Al₂La₂I (space group P6₃/mmc), neutral Va_La center, 30-atom cell
functional: r2SCAN
mean radial shift ⟨Δr⟩ of the defect's first neighbours (negative if inward): 0.018 Å
largest displacement of a host atom: 0.086 Å

In₃Sc₄N₇ (space group C2/m), neutral In_Sc center (site 1 of 2), 28-atom cell
functional: r2SCAN
mean radial shift ⟨Δr⟩ of the defect's first neighbours (negative if inward): 0.045 Å
largest displacement of a host atom: 0.072 Å

ordered Sn₀.₇₅Ge₀.₂₅O₂ (space group Pmmm), neutral Va_Sn center (site 2 of 3), 24-atom cell
functional: PBEsol
mean radial shift ⟨Δr⟩ of the defect's first neighbours (negative if inward): 0.023 Å
largest displacement of a host atom: 0.044 Å

ordered Sn₀.₁₂₅Si₀.₃₇₅Ge₀.₅ (space group P4̄3m), neutral Sn_Si center, 32-atom cell
functional: r2SCAN
mean radial shift ⟨Δr⟩ of the defect's first neighbours (negative if inward): 0.176 Å
largest displacement of a host atom: 0.177 Å

rock-salt InN (space group Fm-3m), neutral N vacancy, 32-atom cell
functional: PBEsol
mean radial shift ⟨Δr⟩ of the defect's first neighbours (negative if inward): 0.018 Å
largest displacement of a host atom: 0.018 Å

defect chalcopyrite Ga₂ZnS₄, neutral Va_S center, 35-atom cell
functional: r2SCAN
mean radial shift ⟨Δr⟩ of the defect's first neighbours (negative if inward): -0.114 Å
largest displacement of a host atom: 0.526 Å

SnGeS3Se (space group P3m1), neutral S vacancy (site 3 of 3), 24-atom cell
functional: PBE+D3(BJ)
mean radial shift ⟨Δr⟩ of the defect's first neighbours (negative if inward): 0.095 Å
largest displacement of a host atom: 0.486 Å

Zr₂HfSiO₈ (space group I4̄), neutral Va_O center (4-fold site), 24-atom cell
functional: PBE
mean radial shift ⟨Δr⟩ of the defect's first neighbours (negative if inward): -0.214 Å
largest displacement of a host atom: 0.215 Å

CsCl-type RhSc, neutral Va_Rh center, 32-atom cell
functional: r2SCAN
mean radial shift ⟨Δr⟩ of the defect's first neighbours (negative if inward): -0.039 Å
largest displacement of a host atom: 0.039 Å

W2Mo2SeTe7 (space group P3m1), neutral W vacancy (next to 3 Se and 3 Te), 36-atom cell
functional: rev-vdW-DF2
mean radial shift ⟨Δr⟩ of the defect's first neighbours (negative if inward): 0.004 Å
largest displacement of a host atom: 0.199 Å

In₃PSb₂ (space group Cm), neutral P_Sb center, 30-atom cell
functional: PBEsol
mean radial shift ⟨Δr⟩ of the defect's first neighbours (negative if inward): -0.203 Å
largest displacement of a host atom: 0.226 Å

ordered Zr₀.₅Ti₀.₅N (space group R3̄m), neutral Va_Ti center, 32-atom cell
functional: PBE
mean radial shift ⟨Δr⟩ of the defect's first neighbours (negative if inward): 0.096 Å
largest displacement of a host atom: 0.109 Å

ordered Ge₀.₂₅Si₀.₇₅ (space group Cmcm), neutral Si_Ge center, 32-atom cell
functional: PBEsol
mean radial shift ⟨Δr⟩ of the defect's first neighbours (negative if inward): -0.037 Å
largest displacement of a host atom: 0.038 Å

ordered Zr₀.₂₅Ti₀.₇₅Si (space group Cmc2₁), neutral Va_Zr center, 32-atom cell
functional: r2SCAN
mean radial shift ⟨Δr⟩ of the defect's first neighbours (negative if inward): -0.121 Å
largest displacement of a host atom: 0.169 Å

Na3OCl (space group Pm-3m), neutral O vacancy, 35-atom cell
functional: LDA
mean radial shift ⟨Δr⟩ of the defect's first neighbours (negative if inward): 0.055 Å
largest displacement of a host atom: 0.057 Å

MnNa₂Cl₄ (space group Pbam), neutral Va_Mn center, 28-atom cell
functional: PBEsol
mean radial shift ⟨Δr⟩ of the defect's first neighbours (negative if inward): 0.165 Å
largest displacement of a host atom: 0.316 Å

NbTa₂Hf₂C₅ (space group Cm), neutral Hf_Ta center (site 1 of 2), 30-atom cell
functional: r2SCAN
mean radial shift ⟨Δr⟩ of the defect's first neighbours (negative if inward): 0.028 Å
largest displacement of a host atom: 0.031 Å

HfTiSi2O8 (space group I-4m2), neutral Si vacancy (site 1 of 2), 36-atom cell
functional: PBEsol
mean radial shift ⟨Δr⟩ of the defect's first neighbours (negative if inward): 0.178 Å
largest displacement of a host atom: 0.603 Å

ordered Ge₀.₆₂₅Si₀.₃₇₅ (space group Cm), neutral Si_Ge center (site 4 of 10), 32-atom cell
functional: PBE
mean radial shift ⟨Δr⟩ of the defect's first neighbours (negative if inward): -0.038 Å
largest displacement of a host atom: 0.047 Å

MgZnSi2N4 (space group Pc), neutral Si vacancy (site 1 of 2), 32-atom cell
functional: PBEsol
mean radial shift ⟨Δr⟩ of the defect's first neighbours (negative if inward): 0.251 Å
largest displacement of a host atom: 0.290 Å

Zn₅CaO₆ (space group P3m1), neutral Va_O center (site 2 of 6), 36-atom cell
functional: PBEsol
mean radial shift ⟨Δr⟩ of the defect's first neighbours (negative if inward): -0.184 Å
largest displacement of a host atom: 0.332 Å

ordered In₀.₅Ga₀.₂₅Al₀.₂₅N (space group I4̄), neutral Va_Ga center, 32-atom cell
functional: PBEsol
mean radial shift ⟨Δr⟩ of the defect's first neighbours (negative if inward): 0.237 Å
largest displacement of a host atom: 0.237 Å

Ge₇C (space group P3m1), neutral Va_C center, 32-atom cell
functional: PBEsol
mean radial shift ⟨Δr⟩ of the defect's first neighbours (negative if inward): -0.174 Å
largest displacement of a host atom: 1.351 Å

Cd2SeS (space group P-4m2), neutral Se vacancy, 32-atom cell
functional: PBEsol
mean radial shift ⟨Δr⟩ of the defect's first neighbours (negative if inward): -0.366 Å
largest displacement of a host atom: 0.661 Å

Cr₃WO₈ (space group Cmmm), neutral Va_O center (site 1 of 3), 24-atom cell
functional: PBEsol
mean radial shift ⟨Δr⟩ of the defect's first neighbours (negative if inward): 0.100 Å
largest displacement of a host atom: 0.162 Å

SnSi₃CGe₃ (space group Pmm2), neutral Si_Sn center, 32-atom cell
functional: r2SCAN
mean radial shift ⟨Δr⟩ of the defect's first neighbours (negative if inward): -0.178 Å
largest displacement of a host atom: 0.184 Å

OsVTa₂ (space group Fm3̄m), neutral vanadium-on-tantalum antisite defect, 32-atom cell
functional: PBE
mean radial shift ⟨Δr⟩ of the defect's first neighbours (negative if inward): -0.030 Å
largest displacement of a host atom: 0.041 Å

ordered Mg₀.₇₅Zn₀.₂₅O (space group Pm3̄m), neutral Va_O center (next to 6 Mg), 32-atom cell
functional: PBEsol
mean radial shift ⟨Δr⟩ of the defect's first neighbours (negative if inward): 0.017 Å
largest displacement of a host atom: 0.017 Å

SnGeO2 (space group P4/nmm), neutral Ge-on-Sn antisite, 32-atom cell
functional: rev-vdW-DF2
mean radial shift ⟨Δr⟩ of the defect's first neighbours (negative if inward): -0.062 Å
largest displacement of a host atom: 0.062 Å

BiLi₂AsO₆ (space group R3), neutral Li_As center, 40-atom cell
functional: PBE
mean radial shift ⟨Δr⟩ of the defect's first neighbours (negative if inward): 0.087 Å
largest displacement of a host atom: 0.374 Å

spinel Cr₂FeS₄, neutral Va_Cr center, 28-atom cell
functional: r2SCAN
mean radial shift ⟨Δr⟩ of the defect's first neighbours (negative if inward): 0.092 Å
largest displacement of a host atom: 0.142 Å

3R-InCuO₂, neutral Cu_In center, under -2% of biaxial strain in the (0001) plane, 28-atom cell
functional: PBE
mean radial shift ⟨Δr⟩ of the defect's first neighbours (negative if inward): -0.077 Å
largest displacement of a host atom: 0.083 Å